compound  symmetry  functional  result
rhombohedral K2O8PbZr3  R3m, rhombohedral  r2SCAN shifted to the HSE06 gap+SOC  E_onset (direct absorption, α = 1/μm) 4.79 eV; theoretical E_onset − Eg 0.13 eV; E_onset (direct absorption, α = 10/μm) 4.91 eV; optical absorption coefficient for vertical transitions at a wavelength of 589 nm 0.00 per μm; ideal solar cell efficiency for a 0.5 μm thick absorber with direct absorption only 0.0 %
rhombohedral EuI6Rb4  R-3c, rhombohedral  r2SCAN+rVV10  magnetic moment per atom 0.64 μB/atom
triclinic C13H15NO4Zn  P-1, triclinic  r2SCAN+rVV10  2p-projected electron count per N site in the occupied bands 3.7; occupied N 2p band centre relative to the VBM -5.19 eV; 1s-projected electron count per H site in the occupied bands 0.6; occupied H 1s band centre relative to the VBM -5.89 eV; 3d-projected electron count per Zn site in the occupied bands 10; occupied Zn 3d band centre relative to the VBM -5.14 eV
rhombohedral Cd2GeI6  R-3m, rhombohedral  r2SCAN+SOC  electronic band gap at the r2SCAN+SOC level 2.13 eV
cubic GaMg6O8  Fm-3m, cubic  r2SCAN meta-GGA  ε2 at 0.5 eV excluding the intraband (Drude) term 5.4; ε2 at 0.75 eV excluding the intraband (Drude) term 3.0; ε2 at 1 eV excluding the intraband (Drude) term 3.1; ε2 at 1.25 eV excluding the intraband (Drude) term 1.2; ε2 at 1.5 eV excluding the intraband (Drude) term 1.3; ε2 at 2 eV excluding the intraband (Drude) term 0.95
orthorhombic InNi2Zr2  Cmmm, orthorhombic  r2SCAN meta-GGA  mean atoms-in-molecules (AIM) charge on Zr 1.46 e; mean atoms-in-molecules (AIM) charge on Ni -1.16 e; mean atoms-in-molecules (AIM) charge on In -0.60 e
tetragonal Hf8Mg  I4/mmm, tetragonal  r2SCAN meta-GGA  ε2 at 0.5 eV excluding the intraband (Drude) term 89; ε2 at 0.75 eV excluding the intraband (Drude) term 61; ε2 at 1 eV excluding the intraband (Drude) term 47; ε2 at 1.25 eV excluding the intraband (Drude) term 37; ε2 at 1.5 eV excluding the intraband (Drude) term 28; ε2 at 2 eV excluding the intraband (Drude) term 18
SrSn3  P4mm  r2SCAN meta-GGA  unscreened Drude plasma energy 3.36 eV; minimum Drude plasma frequency over polarization directions 2.21 eV; position of the lowest plasmon resonance 12.41 eV; −ε1/ε2 at 633 nm 0.28; percentage of solar radiation absorbed by an opaque slab 32 %; T_vis of a 10 nm film 18 %